Computed values

Within r2SCAN, Ta_C in 4H-carborundum in P63mc (at the 2a Wyckoff position with 4 Si nearest neighbours, average distance 1.89 Å) (remark: the spin is unsure) is found to have a number of unpaired electrons (q = +2) of 1, a number of unpaired electrons (q = +1) of 0.0, a number of unpaired electrons (q = 0) of 1, a number of unpaired electrons (q = -1) of 0.0 and a local magnetic moment on the Ta atom in charge state +2, within its PAW sphere of 0.54 μB.
HfCl4 adsorbed on a full inhibitor layer of butylphosphonic acid (bound by BuPO3H2 + OH* → PC4H10O3* + H2O; 4.5 per nm²) on hydroxylated monoclinic ZrO2(-111), with 4.5 bridging OH per nm² (1.33 nm² cell) was studied in ωB97M-V//r2SCAN+rVV10 (remark: not checked against measurements; includes a rearrangement of the surface; the reference layer relaxed to a lower form), where its energy of molecular adsorption, with negative values meaning bound equals -1.59 eV.
Within CCSD(T)//ωB97X-D3(BJ), gaseous HCOF (name: formyl fluoride) is found to have a vertical IE of 12.72 eV and an adiabatic ionisation energy of 12.32 eV.
Within TASK, oxygen vacancy near the a-SiO2/a-InGaZnO4 interface (model 2) (1.8 Å from interface 2 in a-SiO2, coordinated by 1 In and 1 Si) (remark: one site in one model; not converged with the cell's size; the same calculation in HSE06 missed its lab check) is found to have an Et − Ev (+2/0), a-InGaZnO4 of 1.84 eV.
Co substituting for Pt at an intrinsic stacking fault (ISF) on (111) in platinum in Fm-3m was studied in RPBE on r2SCAN geometries (remark: not checked against measurements), where its ΔE_seg (site adjacent to the fault plane, nearest position, negative = segregation favored) equals 0.064 eV and its minimum segregation energy among sites near the fault, negative if attractive equals -0.023 eV.
CH2OH(ads) → CHOH(ads) + H(ads) on CoAl(110) with mixed Al/Co termination was studied in rev-vdW-DF2 (remark: this method missed its lab check), where its ETS − EIS, with the adsorbed reactant as initial state equals 0.17 eV.
Ge-doped rocksalt Zn0.67Mg0.33O with Ge on 2.08% of cation sites and charge-compensating cation vacancies on 2.08% (σ = 0, single SQS configuration, Zn30Mg16GeO48) was studied in LDA (remark: not checked against measurements), where its cell parameter a equals 4.193 Å.
Within HSE06, V_Ga-Mg_Ga in gallium mononitride (charge -1, spin 3/2, about C1 symmetry, nucleus: Ga with 4 N at 1.89 to 1.97 Å, 1.89 Å from the atom with the most spin) (remark: the isotropic part lacks core polarization) is found to have a ⁶⁹Ga isotropic hyperfine coupling of -36.0 MHz and a Ga-69 dipolar hyperfine constant A_dip (A∥ = A_iso + 2A_dip) of 0.52 MHz.